Computed values

AgAl4 in I4/mmm, No. 139 was studied in DFT (r2SCAN), where its unscreened Drude plasma energy equals 9.20 eV, its smallest eigenvalue of the unscreened plasma frequency tensor equals 7.28 eV, its lowest plasmon energy equals 15.35 eV, its negative of the ratio of the real to the imaginary part of the permittivity at 633 nm equals 0.97, its total solar absorptance of an opaque surface equals 15 % and its daylight transmission at 10 nm thickness equals 9 %.

Within hybrid DFT (HSE06), KCoFe(PO4)2 in P21/c, No. 14 is found to have a calculated smallest valence-to-conduction band separation at the same k-point of 3.53 eV.

BaAuBi in P63/mmc, No. 194 was studied in r²SCAN+rVV10, where its intraband plasma frequency equals 1.21 eV, its rms Fermi velocity ⟨v_F²⟩^(1/2) equals 6.51 ×10⁵ m/s, its bulk resistivity × electron mean free path equals 239 ×10⁻¹⁶ Ω m², its lowest Drude plasma frequency equals 0.53 eV, its Drude plasma energy (maximum over directions) equals 1.43 eV and its ρλ product along the best axis equals 176 ×10⁻¹⁶ Ω m².

Within DFT (r2SCAN), Pd14GaAl in P4/mmm is found to have a ρλ product along the least favorable axis of 10.3 ×10⁻¹⁶ Ω m².

Within DFT (r2SCAN), Zr2TiNi3PdAs4 in Pm, No. 6 is found to have an average Bader charge of Zr of 1.66 e, an average Bader charge of Ti of 1.42 e, an average Bader charge of Ni of -0.18 e, an average Bader charge of Pd of -0.56 e and an average Bader charge of As of -0.91 e.

V3Cr2Ru3 in Immm, No. 71 was studied in DFT (r2SCAN), where its enthalpy of formation equals -0.2 eV atom⁻¹.

Within r²SCAN+rVV10, Cs2SrCd2Te4 in C2/m is found to have a magnitude of the Sr quadrupole coupling constant of 41.1 MHz, a highest zero-field quadrupole resonance frequency of the Sr nuclei of 6.84 MHz, a principal component of the electric field gradient at the cadmium site of -5.77 ×10²¹ V/m² and a η_Q(Cd) of 0.35.

WCoNiRu in Pmmm, No. 47 was studied in DFT (r2SCAN), where its interband contribution to ε_2 at 3 eV equals 28 and its interband contribution to ε_2 at 5 eV equals 9.3.

Within r²SCAN+rVV10, AlPSe in C2/m, No. 12 is found to have a principal component of the electric field gradient at the selenium site of 1.02 ×10²¹ V/m² and a η_Q(Se) of 0.09.

Within DFT (r2SCAN), Ag2Bi2S3Cl2 in P-1 is found to have an enthalpy of formation of -0.6 eV atom⁻¹.

CsNa2NpI8 in P2/m, No. 10 was studied in r²SCAN+U, where its first-neighbor distance r(Np–I) equals 3.00 Å, its first-neighbor distance r(Na–I) equals 3.22 Å and its first-neighbor distance r(Cs–I) equals 3.83 Å.

In3Al5O12 in Ia-3d was studied in DFT (r2SCAN), where its V/N equals 10 Å³ per atom.

Mn3FeCr8O16 in Cm, No. 8 was studied in r²SCAN+U, where its V/N equals 11 Å³ per atom.

Within DFT (r2SCAN), SmPO4 in P21/c is found to have an elastic tensor component C46 of -14.7 GPa.

Within r²SCAN+rVV10 shifted to the HSE06 gap, C14H20N2O in P-1 is found to have a refractive index at 589 nm in a direction 51° from the b axis of 1.63, a refractive index at 589 nm for light polarized at 35° to a of 1.67 and an index of refraction at 589 nm for light polarized 36° from the c-axis of 1.72.

Within r²SCAN shifted to the HSE06 gap, ErWB4 in Pbam is found to have a n_a(589 nm) of 3.56, an index of refraction for b-polarized light (589 nm) of 4.15 and an index of refraction for c-polarized light (589 nm) of 3.77.